Simulation summary

MgCu₅, thin film exposing the (110) face, about 10 Å thick ({311} on the underlying cubic axes)
functional: SOGGA
workfunction: 4.45 eV

(110)-oriented tetragonal Hf₄NbC₂N₃ surface (I4mm, No. 107), 9.0 Å film
functional: PBEsol
remark: doubtful
workfunction: 2.70 eV

La2Y4Sn3O2 (I4/mmm), (101) surface, 13.7 Å film
functional: r2SCAN+rVV10
workfunction: 2.71 eV

Y6N5F (C2/m), (010) surface, 10.3 Å film
functional: r2SCAN+SOC
workfunction: 2.97 eV

(0001)-oriented hexagonal MgAg₃Zn₃ surface (P6₃/m, No. 176), 9.0 Å film
functional: r2SCAN+D4
workfunction: 4.49 eV

(10-10)-oriented hexagonal Sc₃ZnGa₃Ge₂ surface (P-62m, No. 189), 17.6 Å film
functional: HSE06
workfunction: 3.41 eV

(001)-oriented orthorhombic Y₆Ru₅Ag surface (Immm, No. 71), 7.2 Å film
functional: r2SCAN
workfunction: 3.80 eV

(11-20)-oriented rhombohedral Mn₃Co₃Si₂ surface (R3m, No. 160), 5.9 Å film
functional: HSE06
workfunction: 4.29 eV

Y3Ni2Zn (P4/mmm), (101) surface, 12.9 Å film
functional: HSE06
workfunction: 3.42 eV

Hf₃SSe₂Te₃, atomically thin sheet
functional: LDA
workfunction: 5.02 eV

CuPd6AuSn4 (P-3m1), (10-10) surface, 7.8 Å film
functional: r2SCAN
workfunction: 4.55 eV

(100)-oriented tetragonal BaMgPtGe₂ surface (I-4m2, No. 119), 6.6 Å film
functional: HSE03
workfunction: 3.37 eV